{"compound": "Hf3ZrS6Se2", "space_group": "Pm", "system": "neutral Se vacancy defect (VSe) (next to 1 Hf and 2 Zr), 24-atom cell", "method": "r2SCAN+D3(BJ)-ATM", "remark": "doubtful: the moment doesn't fit the electron count, so bands are partly filled on this k-mesh", "total spin moment ms of the cell [μB]": 1.776, "largest local spin magnetic moment μ_spin [μB]": 0.284}
{"compound": "wolframite-type GaTaO4", "system": "Pt at the Ga position (PtGa), 1 in 4", "method": "DFT-r2SCAN", "total spin moment ms of the cell [μB]": 1, "largest local spin magnetic moment μ_spin [μB]": 0.549}
{"compound": "KNaPdSe2", "space_group": "Cmc21", "system": "Fe at the Pd position (FePd), 1 in 6", "method": "DFT-PBEsol", "total spin moment ms of the cell [μB]": 2, "largest local spin magnetic moment μ_spin [μB]": 1.947}
{"compound": "Ca2VO3", "space_group": "C2/m", "system": "neutral O vacancy (next to 3 Ca and 3 V), 48-atom cell", "method": "DFT-r2SCAN", "total spin moment ms of the cell [μB]": 0.000, "largest local spin magnetic moment μ_spin [μB]": 2.330}
{"compound": "V3O7", "space_group": "Pmmn", "system": "neutral vanadium vacancy defect (Va_V) (8-fold site), 40-atom cell", "method": "vdW-DF", "total spin moment ms of the cell [μB]": 1, "largest local spin magnetic moment μ_spin [μB]": 0.822}
{"compound": "Mg5ZnO6", "space_group": "P4/mmm", "system": "Ag at the Zn position (AgZn), 1 in 4", "method": "DFT-r2SCAN", "remark": "doubtful: the moment doesn't fit the electron count, so bands are partly filled on this k-mesh", "total spin moment ms of the cell [μB]": 0.750, "largest local spin magnetic moment μ_spin [μB]": 0.288}
{"compound": "YInZnS3", "space_group": "Cmcm", "system": "neutral Y-on-Zn antisite defect (YZn), 36-atom cell", "method": "DFT-PBEsol", "remark": "doubtful: two programs disagree under PBEsol", "total spin moment ms of the cell [μB]": 0.998}
{"compound": "Al2SiO5", "space_group": "Pnnm", "system": "Ni at the Al position (NiAl) (6-fold site), 1 in 8", "method": "mBEEF", "total spin moment ms of the cell [μB]": 1, "largest local spin magnetic moment μ_spin [μB]": 0.889}
{"compound": "B1 MgO", "system": "Rh at the Mg position (RhMg), 1 in 27", "method": "DFT-PBEsol", "total spin moment ms of the cell [μB]": 1, "largest local spin magnetic moment μ_spin [μB]": 0.677}
{"compound": "Ba3Ru2NiO9", "space_group": "P-3m1", "system": "neutral Ni-on-Ru antisite defect (NiRu), 30-atom cell", "method": "r2SCAN-L", "remark": "not the ground state", "total spin moment ms of the cell [μB]": 12, "largest local spin magnetic moment μ_spin [μB]": 1.754}
{"compound": "LiNbO3-type ZnTiO3", "space_group": "R3c", "system": "Cu at the Zn position (CuZn), 1 in 8", "method": "optB88-vdW", "total spin moment ms of the cell [μB]": 0.999, "largest local spin magnetic moment μ_spin [μB]": 0.579}
{"compound": "cubic antiperovskite Ca3GeO", "space_group": "Pm-3m", "system": "W at the Ca position (WCa), 1 in 24", "method": "DFT-r2SCAN", "remark": "doubtful: the moment doesn't fit the electron count, so bands are partly filled on this k-mesh", "total spin moment ms of the cell [μB]": 3, "largest local spin magnetic moment μ_spin [μB]": 1.715}
{"compound": "Sc4Al3N7", "space_group": "Cm", "system": "neutral Al vacancy defect (VAl) (site 3 of 3), 42-atom cell", "method": "PBEsol+SOC", "total spin moment ms of the cell [μB]": 0.996, "largest local spin magnetic moment μ_spin [μB]": 0.155, "magnitude of the largest atomic orbital magnetic moment [μB]": 0.000}
{"compound": "Ga6AlAs7", "space_group": "R3", "system": "neutral Ga vacancy defect (VGa) (site 1 of 2), 42-atom cell", "method": "DFT-r2SCAN", "remark": "doubtful", "total spin moment ms of the cell [μB]": 0.000, "largest local spin magnetic moment μ_spin [μB]": 0.000}
{"compound": "YSc2GaN4", "space_group": "Pm", "system": "Mg at the Sc position (MgSc) (site 2 of 2), 1 in 8", "method": "r2SCAN+rVV10", "remark": "doubtful: the moment doesn't fit the electron count, so bands are partly filled on this k-mesh", "total spin moment ms of the cell [μB]": 0.545, "largest local spin magnetic moment μ_spin [μB]": 0.099}
{"compound": "Bi2Ge3O9", "space_group": "P63/m", "system": "B at the Ge position (BGe), 1 in 6", "method": "TASK", "total spin moment ms of the cell [μB]": 1, "largest local spin magnetic moment μ_spin [μB]": 0.432}